Computed values

## rhombohedral O3 Pb1 Sn1 (space group R-3c), at a pressure of 6 GPa
DFT-r2SCAN results
enthalpy relative to the Fd-3m structure: -164.0 meV/atom